Computed values

## reaction CHCHCCCHCHCC* + O* → CCHCCCHCHCC* + OH* on the Rh(100) surface
rev-vdW-DF2 results
remark: not checked against measurements
ΔE of reaction with adsorbates at infinite separation: 0.07 eV